When cristobalite-type PNO (No. 24) (+0.8% [100] uniaxial strain) is calculated with r2SCAN+D4, the volume is 12.3 Å³/atom.

We ran r2SCAN meta-GGA on NiSr2I6 (No. 12) (remark: doubtful: it includes the strain energy of another functional's geometry) and found that its formation energy is -1.49 eV/atom.

We ran rev-vdW-DF2 on Ti3VC2N2 (No. 123) (remark: doubtful: it includes the strain energy of another functional's geometry) and found that its formation energy is -1.37 eV/atom.

We ran PET-OMat-S (machine-learned potential) on Mg5SSe4 (No. 71) and found that its volume is 20.3 Å³/atom.

When Ba2Ca2O2SeTe (P3m1) is calculated with HSE06 hybrid DFT, the calculated smallest direct gap is 2.991 eV.

When Al3CuNiPt (No. 156) (+2.4% [1-100] uniaxial strain) is calculated with DFT-LDA (remark: doubtful), the energy relative to the unstrained cell is 2.201 meV/atom.

We ran HSE06 hybrid DFT on KSr2Ca3 (P4/mmm) and found that its density of states within about 0.2 eV of the Fermi level is 0.939 states/eV per atom.

We ran GGA-PBEsol on LaY3Ag2 (P4/mmm) and found that its volume is 26.3 Å³/atom.